Simulation summary

revTPSS run on orthorhombic Hf4CN3 (space group Cmmm, #65), at the lattice parameters of Ti4CN3 finished: near-Fermi-level density of states (DOS, window half-width ≈ 0.2 eV) = 0.209 states/eV per atom
PBE run on tetragonal SrSbP (space group P4/nmm, #129) (remark: doubtful: the k-mesh, or the interpolation on it, may be too coarse) finished: near-Fermi-level density of states (DOS, window half-width ≈ 0.2 eV) = 0.102 states/eV per atom
PBE run on TiVO4 (space group P21/m), -1.5% biaxial strain in the (100) plane finished: longest V–X distance (X = first-shell neighbor) = 1.918 Å, strain perpendicular to the (100) plane = 1.626 %
LDA run on GeSe, two-dimensional crystal, uniaxial strain εyy = -1%, y in-plane and ⊥ shortest lattice vector finished: VBM depth below vacuum = 4.45 eV
revPBE run on hexagonal MoP finished: lowest optical phonon frequency at Γ (imaginary shown as negative) = 386.1 cm^-1
PBE run on Zn5SSe3Te (space group Imm2) (remark: doubtful) finished: static dielectric constant κ = 11.0
r2SCAN+rVV10 run on rhombohedral InAlO3 (space group R3m, #160), -2% (11-20) biaxial strain (remark: doubtful) finished: harmonic mean of the directional hole effective masses = 1.591 m_0
LDA run on rhombohedral TlBPAs (space group R3m, #160) finished: heat of formation = 0.35 eV/atom